GeO₂-on-germanium system with (111) substrate orientation, Ge atom (bonded to 3 Ge at 2.48 to 2.50 Å; 0.0 Å from the defect's centre; 0.5 Å into the Ge from the interface) at a Ge dangling bond (backed by three Ge) (charge -1; 0.5 Å into the Ge from the interface) in a stack
functional: PBEsol ΔSCF on HSE06 geometries
remark: atoms' shifts narrowly missed their lab check; one small model of the interface
XPS binding-energy shift of Ge 2p from the same atom's defect-free value: -0.87 eV
Ge 2p initial-state shift referenced to the same atom without the defect: -0.76 eV
final-state contribution to the Ge 2p core-level shift relative to the same atom without the defect: -0.11 eV

diamond-cubic Ge, N-vacancy complex (N_{Ge}–V_{Ge}), at the measured lattice, charge -1, atom: Ge with 1 N at 1.95 Å and 3 Ge at 2.47 to 2.53 Å, 2.0 Å from the defect
functional: r2SCAN ΔSCF
remark: such values missed their lab check; the ground state's spin is unsure; one k-point can split like atoms by about 0.3 eV
Ge 2p binding energy shift with respect to the pristine bulk: 0.27 eV
initial-state component of the germanium 2p XPS chemical shift, referenced to the defect-free host: 0.13 eV
final-state contribution to the Ge 2p core-level shift relative to the perfect crystal: 0.14 eV

rutile GeO₂, Ag dopant on a Ge site, charge +1, atom: Ge with 6 O at 1.86 to 1.90 Å, 3.5 Å from the defect
functional: PBEsol ΔSCF on r2SCAN geometries
remark: such values missed their lab check; less sure, as charge may have moved towards the hole
Ge 2p binding energy shift with respect to the pristine bulk: 0.21 eV

HfO2/SiO2 on Si0.75Ge0.25(001) strained to Si, Ge atom (bonded to 2 Si at 2.35 Å, 1 P at 2.35 Å and 1 Ge at 2.45 Å; bonded to the added P; 1.8 Å into the Si0.75Ge0.25 from the Si0.75Ge0.25/SiO2 interface at the channel's lower face) at a Si dangling bond (backed by two Ge and one Si) with P in place of the Si (charge 0; 0.5 Å into the Si0.75Ge0.25 from the Si0.75Ge0.25/SiO2 interface at the channel's lower face) in a stack
functional: PBEsol ΔSCF on HSE06 geometries
remark: atoms' shifts narrowly missed their lab check; one small model of the interface; the alloy is an ordered stand-in
XPS binding-energy shift of Ge 2p from the same atom's defect-free value: 0.24 eV
Ge 2p initial-state shift referenced to the same atom without the defect: 0.22 eV
final-state contribution to the Ge 2p core-level shift relative to the same atom without the defect: 0.02 eV

pseudomorphic Si0.5Ge0.5 on Si(001), Ge atom (bonded to 2 Si at 2.39 to 2.69 Å and 2 Ge at 2.45 to 2.52 Å; 2.1 Å from the defect's centre; 6.6 Å into the Si0.5Ge0.5 from the interface) at a Ge vacancy (charge -2; 7.8 Å into the Si0.5Ge0.5 from the interface) in a stack
functional: HSE06 ΔSCF
remark: atoms' shifts narrowly missed their lab check; one small model of the interface
Ge 2p XPS peak shift towards higher binding energy from the mean peak position inside defect-free Si₀.₅Ge₀.₅: -0.90 eV

SiO₂ on the (001) surface of Si₀.₇₅Ge₀.₂₅ constrained in plane to the silicon lattice, Ge atom (bonded to 3 Si at 2.39 to 2.47 Å; 2.0 Å from the defect's centre; 6.6 Å into the Si0.75Ge0.25 from the interface) at a Ge vacancy (charge -1; spin moment 1 μB; 7.7 Å into the Si0.75Ge0.25 from the interface) in a stack
functional: r2SCAN ΔSCF on HSE06 geometries
remark: atoms' shifts narrowly missed their lab check; one small model of the interface; the alloy is an ordered stand-in; the mean of any spin-split line
Ge 2p XPS peak shift towards higher binding energy from the mean peak position inside defect-free Si₀.₇₅Ge₀.₂₅: -0.76 eV

HfO₂-on-germanium system with (001) substrate orientation, Ge atom (bonded to 1 F at 1.78 Å and 3 Ge at 2.45 to 2.46 Å; bonded to the added F; 0.7 Å into the Ge from the interface) at a Ge dangling bond (backed by three Ge) with added F (charge 0; 0.1 Å into the amorphous HfO2 from the interface) in a stack
functional: r2SCAN ΔSCF on HSE06 geometries
remark: atoms' shifts narrowly missed their lab check; one small model of the interface; includes a wider rearrangement of the stack; atoms move off their sites
Ge 2p core-level shift relative to the mean binding energy inside defect-free Ge: 0.00 eV

hexagonal La2O3 (P-3m1), Ge on La's site next to Zr on La's site, charge +2, atom: Ge with 4 O at 1.76 to 1.81 Å, part of the defect
functional: PBEsol ΔSCF on r2SCAN geometries
remark: such values missed their lab check
Ge 2p BE shift referenced to the germanium-on-lanthanum defect with charge +1: 0.02 eV

C-type O₃Y₂, Ge–Ge complex (Ge_{Y}–Ge_{Y}), charge 0, on the Y site with 6 O at 2.25 to 2.33 Å and the Y site with 6 O at 2.28 Å, atom: Ge with 3 O at 1.91 to 2.04 Å, part of the defect
functional: PBEsol ΔSCF on r2SCAN geometries
remark: such values missed their lab check
Ge 2p BE shift referenced to the germanium-on-yttrium defect with charge +1: -1.61 eV

HfO2/SiO2 on Si0.5Ge0.5(001) strained to Si, Ge atom (bonded to 3 Si at 2.37 to 2.40 Å and 1 Ge at 2.40 Å; 6.1 Å from the defect's centre; 7.4 Å into the Si0.5Ge0.5 from the Si0.5Ge0.5/SiO2 interface at the channel's upper face) at interstitial H (charge -1; 7.2 Å into the Si0.5Ge0.5 from the Si0.5Ge0.5/SiO2 interface at the channel's upper face) in a stack
functional: HSE06 ΔSCF
remark: atoms' shifts narrowly missed their lab check; one small model of the interface; the alloy is an ordered stand-in
Ge 2p XPS peak shift towards higher binding energy from the mean peak position inside defect-free Si₀.₅Ge₀.₅: -0.19 eV